DFT results

## orthorhombic TlAuBrCl [#46]
r²SCAN results
net spin moment: 0.0 μ_B/atom

## monoclinic BaCd(SO4)2 [#5]
HSE06 results
calculated energy gap: 6.4 eV